Calculated properties

monoclinic HfTiN (Pm) was studied in r2SCAN meta-GGA, where its volume equals 14 Å³/atom. tetragonal Cd2ZrTiO4S2 (I4mm) was studied in DFT-LDA, where its volume equals 15 Å³/atom. Within GGA-PBE, orthorhombic W3GeSi5 (Fmm2) (at 12 GPa) is found to have a volume of 13 Å³/atom. hexagonal RbBiTe2 (P6_3/mmc) was studied in GGA-PBEsol, where its volume equals 38 Å³/atom. cubic In4PN3 (P-43m) was studied in GGA-PBEsol, where its volume equals 18 Å³/atom. Within GGA-PBE, tetragonal Sr2TiRuO6 (P4/mmm) is found to have a volume of 12 Å³/atom. Within GGA-PBEsol, monoclinic Ta3Nb3CN5 (Cm) (+0.8% biaxial strain in the (001) plane) is found to have a volume of 11 Å³/atom. tetragonal TiHfCN (P4/mmm) was studied in optB88-vdW, where its volume equals 11 Å³/atom. Within PET-OMAD-S (machine-learned potential), hexagonal V4InC3 (P6_3/mmc) (+1.5% biaxial strain in the (0001) plane) is found to have a volume of 11 Å³/atom. rhombohedral Al6O (R-3m) was studied in GGA-PBEsol, where its volume equals 21 Å³/atom. Within r2SCAN meta-GGA, rhombohedral SnGe (R-3m) is found to have a volume of 29 Å³/atom. trigonal Cd2SeTe (P3m1) was studied in PBE+D3(BJ), where its volume equals 32 Å³/atom. Within GGA-PBE, monoclinic W3Mo (P2/m) (-0.8% biaxial strain in the (100) plane) is found to have a volume of 16 Å³/atom. orthorhombic In2Ga2SeTe3 (Fmm2) (+4.5% uniaxial strain along [010]) was studied in GGA-PBE, where its volume equals 31 Å³/atom. Within PBE+D3(BJ), trigonal Zn2PCl (P3m1) (+1% biaxial strain in the (0001) plane) is found to have a volume of 23 Å³/atom. W3VS8 (Pmm2) was studied in GFN1-xTB (tight binding), where its volume equals 17 Å³/atom.